Rb2ZnSiO4 (space group I-4) by r2SCAN+rVV10 -> mass per unit volume 4.45 g/cm³, energy relative to competing phases -33 meV per atom, atomisation energy per atom 4.78 eV per atom
Al3RhS6 (space group R3) by DFT (r2SCAN) -> volume 17.1 Å³ per atom